Computed values

Within r2SCAN, Si (space group Fd-3m, No. 227) (uniaxial tension along [111] superimposed on a constant hydrostatic pressure of 4 GPa, other stress components relaxed, stress and strain relative to the hydrostatic state) (remark: on a k-mesh that may miss the band edges) is found to have a theoretical band gap at 0% tensile strain of 0.72 eV, a theoretical band gap at 1% tensile strain of 0.69 eV, a theoretical band gap at 2.5% tensile strain of 0.60 eV, a theoretical band gap at 5% tensile strain of 0.43 eV, a theoretical band gap at 7.5% tensile strain of 0.25 eV and a theoretical band gap at 10% tensile strain of 0.12 eV.
Within HSE06 on r2SCAN geometries, the aluminum nitride AlN (space group P6_3mc, No. 186) (wurtzite phase, under uniaxial compressive stress in the [2-1-10] direction) (remark: past the first instability in r2SCAN; on a coarse k-mesh that may miss the band edges) is found to have a band gap at the r2SCAN maximum stress of 0.16 eV.
Within r2SCAN, the gallium nitride GaN (space group P6_3mc, No. 186) (B4 structure, biaxial tension with εxx = εyy and σzz = 0, z ⊥ (0001)) (remark: on a k-mesh that may miss the band edges) is found to have a theoretical Eg at 0% in-plane biaxial strain of 2.31 eV, a theoretical Eg at 0.8% in-plane biaxial strain of 2.23 eV, a theoretical Eg at 2% in-plane biaxial strain of 2.06 eV, a theoretical Eg at 4% in-plane biaxial strain of 1.78 eV, a theoretical Eg at 6% in-plane biaxial strain of 1.51 eV and a theoretical Eg at 8% in-plane biaxial strain of 1.26 eV.
the Σ25 (430)[001] symmetric tilt grain boundary in diamond-cubic C was studied in HSE06 (remark: from thin grains and few k-points, so it can be tenths of an eV off), where its theoretical Eg equals 4.35 eV, its E_HOMO − E_VBM,bulk equals 0.05 eV and its lowest unoccupied level relative to the bulk CBM equals -0.96 eV.
Within r2SCAN, Ge (space group Fd-3m) (under a constant hydrostatic pressure of 8 GPa, in tension along [100], other stresses relaxed, stress and strain counted from the hydrostatic state) (remark: on a k-mesh that may miss the band edges) is found to have a theoretical band gap at 0% tensile strain of 0.67 eV, a theoretical band gap at 1% tensile strain of 0.59 eV, a theoretical band gap at 2.5% tensile strain of 0.48 eV, a theoretical band gap at 5% tensile strain of 0.29 eV, a theoretical band gap at 7.5% tensile strain of 0.12 eV and a theoretical band gap at 10% tensile strain of 0.00 eV.
Within r2SCAN, ordered Al-for-Ga substitution (1 per 8 Ga sites) in gallium arsenide GaAs (space group F-43m, No. 216) (neutral Ga7AlAs8 supercell, space group F-43m, uniaxial tension along [111], all other stress components relaxed) (remark: on a k-mesh that may miss the band edges) is found to have a theoretical band gap at 0% tensile strain (highest occupied to lowest unoccupied level, zero if the solute adds carriers) of 1.04 eV, a theoretical band gap at 1% tensile strain (highest occupied to lowest unoccupied level, zero if the solute adds carriers) of 0.95 eV, a theoretical band gap at 2.5% tensile strain (highest occupied to lowest unoccupied level, zero if the solute adds carriers) of 0.81 eV, a theoretical band gap at 5% tensile strain (highest occupied to lowest unoccupied level, zero if the solute adds carriers) of 0.56 eV, a theoretical band gap at 7.5% tensile strain (highest occupied to lowest unoccupied level, zero if the solute adds carriers) of 0.30 eV and a theoretical band gap at 10% tensile strain (highest occupied to lowest unoccupied level, zero if the solute adds carriers) of 0.07 eV.
Within PBEsol, the Σ11 (332)[1-10] symmetric tilt grain boundary in rock-salt MgO (remark: from thin grains and few k-points, so it can be tenths of an eV off; the two grains' band edges are offset, which narrows the gap) is found to have a theoretical Eg of 2.77 eV.